First-principles data

RPBE on rescaled r2SCAN geometries predicts that a freestanding 0.75-nm-thick (100)-oriented thin film of cubic RuAl [Pm-3m, No. 221] (5-layer slab, Al-terminated on both sides) (remark: not checked against measurements) has a formation energy per atom relative to the bulk compound at 0 K (chemical potential of excess atoms taken from aluminum metal) of 0.131 eV atom⁻¹ and a nominal-area surface energy γ (0 K, excess atoms at the chemical potential of bulk Al metal) of 0.58 J m-2.
r2SCAN meta-GGA gives a freestanding NW (wire axis ∥ [2-1-10], D = 0.79 nm) of hexagonal VSi2 [P6_222, No. 180] (V6Si12 per period, 18 atoms in total) (remark: not checked against measurements; partly reconstructed from the ideal cut; magnetic here, unlike the bulk, perhaps spuriously) an E − E_bulk per atom at 0 K of 0.859 eV atom⁻¹ and a (E − E_bulk)/A at 0 K (A the nominal surface area) of 2.19 J m-2.
PBEsol on rescaled r2SCAN geometries gives a freestanding NW (wire axis ∥ [100], D = 0.65 nm) of cubic CoSi [P2_13, No. 198] (Co7Si7 per period, 14 atoms in total) (remark: not checked against measurements; partly reconstructed from the ideal cut) an E − E_bulk per atom at 0 K of 1.065 eV atom⁻¹ and a (E − E_bulk)/A at 0 K (A the nominal surface area) of 2.65 J m-2.
PBEsol on rescaled r2SCAN geometries gives a free-standing 0.75 nm diameter [110] nanowire of TiN [Fm-3m] (14 atoms per repeat, as Ti7N7) (remark: not checked against measurements) an E − E_bulk per atom at 0 K of 0.925 eV atom⁻¹ and a (E − E_bulk)/A at 0 K (A the nominal surface area) of 2.97 J m-2.
RPBE on rescaled r2SCAN geometries gives a freestanding NW (wire axis ∥ [111], D = 0.6 nm) of cubic Mo3Al [Pm-3n, No. 223] (Al4Mo12 per period, 16 atoms in total) (remark: not checked against measurements) an E − E_bulk per atom at 0 K of 1.709 eV atom⁻¹ and a (E − E_bulk)/A at 0 K (A the nominal surface area) of 2.67 J m-2.
PBEsol on rescaled r2SCAN geometries predicts that a freestanding 0.89-nm-thick (110)-oriented thin film of cubic Mo [Im-3m, No. 229] (4 monolayers) (remark: not checked against measurements) has an E − E_bulk per atom at 0 K of 0.680 eV atom⁻¹ and a (E − E_bulk)/A at 0 K (A the nominal surface area) of 3.15 J m-2.
RPBE on rescaled r2SCAN geometries predicts that a freestanding 0.86-nm-thick (0001)-oriented thin film of hexagonal Os [P6_3/mmc, No. 194] (4 monolayers) (remark: not checked against measurements) has an E − E_bulk per atom at 0 K of 0.576 eV atom⁻¹ and a (E − E_bulk)/A at 0 K (A the nominal surface area) of 2.79 J m-2.
r2SCAN meta-GGA predicts that a freestanding NW (wire axis ∥ [100], D = 0.61 nm) of cubic Cu [Fm-3m, No. 225] (9 atoms per period) (remark: not checked against measurements) has an E − E_bulk per atom at 0 K of 0.949 eV atom⁻¹ and a (E − E_bulk)/A at 0 K (A the nominal surface area) of 2.01 J m-2.
r2SCAN meta-GGA gives a freestanding NW (wire axis ∥ [2-1-10], D = 0.83 nm) of hexagonal MoP [P-6m2, No. 187] (Mo6P6 per period, 12 atoms in total) (remark: not checked against measurements; magnetic here, unlike the bulk, perhaps spuriously) an E − E_bulk per atom at 0 K of 1.051 eV atom⁻¹ and a (E − E_bulk)/A at 0 K (A the nominal surface area) of 2.41 J m-2.
RPBE on rescaled PBEsol geometries gives a freestanding NW (wire axis ∥ [100], D = 0.73 nm) of cubic Co [Fm-3m, No. 225] (14 atoms per period) (remark: not checked against measurements) an E − E_bulk per atom at 0 K of 0.878 eV atom⁻¹ and a (E − E_bulk)/A at 0 K (A the nominal surface area) of 2.36 J m-2.
PBEsol on rescaled r2SCAN geometries gives a freestanding 1.47-nm-thick (110)-oriented thin film of cubic RhAl [Pm-3m, No. 221] (7 monolayers) (remark: not checked against measurements) an E − E_bulk per atom at 0 K of 0.226 eV atom⁻¹ and a (E − E_bulk)/A at 0 K (A the nominal surface area) of 2.03 J m-2.
PBEsol on rescaled r2SCAN geometries gives a freestanding 1.02-nm-thick (100)-oriented thin film of cubic RuSi [Pm-3m, No. 221] (7-layer slab, Si-terminated on both sides) (remark: not checked against measurements) a per-atom excess energy E_exc vs. bulk (0 K, extra atoms vs. diamond Si) of 0.333 eV atom⁻¹ and an excess energy normalized by nominal surface area (T = 0 K, extra atoms referred to diamond-phase Si) of 2.21 J m-2.
r2SCAN meta-GGA predicts that a freestanding NW (wire axis ∥ [111], D = 0.47 nm) of cubic W [Im-3m, No. 229] (3 atoms per period) (remark: not checked against measurements; magnetic here, unlike the bulk, perhaps spuriously) has an E − E_bulk per atom at 0 K of 3.181 eV atom⁻¹ and a (E − E_bulk)/A at 0 K (A the nominal surface area) of 3.76 J m-2.
r2SCAN meta-GGA predicts that a freestanding NW (wire axis ∥ [100], D = 0.57 nm) of cubic Au [Fm-3m, No. 225] (6 atoms per period) (remark: not checked against measurements; partly reconstructed from the ideal cut) has an E − E_bulk per atom at 0 K of 0.911 eV atom⁻¹ and a (E − E_bulk)/A at 0 K (A the nominal surface area) of 1.18 J m-2.
RPBE on rescaled r2SCAN geometries gives a free-standing 3.11 nm thick (111) film of Ir [Fm-3m] (14 atomic layers) (remark: not checked against measurements) an E − E_bulk per atom at 0 K of 0.122 eV atom⁻¹ and a (E − E_bulk)/A at 0 K (A the nominal surface area) of 2.08 J m-2.
PBEsol on rescaled r2SCAN geometries gives a freestanding NW (wire axis ∥ [110], D = 0.8 nm) of tetragonal NbAs [I4_1md, No. 109] (Nb7As7 per period, 14 atoms in total) (remark: not checked against measurements; partly reconstructed from the ideal cut) an E − E_bulk per atom at 0 K of 0.861 eV atom⁻¹ and a (E − E_bulk)/A at 0 K (A the nominal surface area) of 1.59 J m-2.